formula; symmetry; case; method; remark; result
Sn2TaS5Se; Cm; isolated sheet, 2 layers; PBE; -; near-Fermi-level density of states (DOS, window half-width ≈ 0.2 eV) 0.197 states/eV per atom
WTaN2 (11-20) surface; P-6m2; 5.8 Å film; r²SCAN; -; near-Fermi-level density of states (DOS, window half-width ≈ 0.2 eV) 0.566 states/eV per atom
FeNi; P-6m2; (11-20) surface, 8.8 Å film; PBE; -; "near-Fermi-level density of states (DOS, window half-width ≈ 0.2 eV) 1.006 states/eV per atom; spin polarisation near the Fermi level -62.29 %; maximum spin magnetic moment on a single atom 2.982 μ_B"
NiIrSi2; Pmc2_1; -; PW91; -; near-Fermi-level density of states (DOS, window half-width ≈ 0.2 eV) 0.335 states/eV per atom
alpha-elemental thallium; -; -; r²SCAN; -; "near-Fermi-level density of states (DOS, window half-width ≈ 0.2 eV) 0.374 states/eV per atom; average band velocity magnitude at E_F 12.86 10⁵ m/s"
In2SbBi (0 1 0) surface; P2_1/m; 9.7 Å film; PBE; doubtful; near-Fermi-level density of states (DOS, window half-width ≈ 0.2 eV) 0.359 states/eV per atom
nickel; -; (0001)-cut slab, about 10 Å thick, with Au for the outermost Ni; vdW-DF2; -; "near-Fermi-level density of states (DOS, window half-width ≈ 0.2 eV) 1.242 states/eV per atom; spin polarisation near the Fermi level -75.11 %; maximum spin magnetic moment on a single atom 0.650 μ_B"
ordered Zr0.4Ti0.6N (1 0 0) surface; C2/m; 13.5 Å film; PBE; -; near-Fermi-level density of states (DOS, window half-width ≈ 0.2 eV) 0.419 states/eV per atom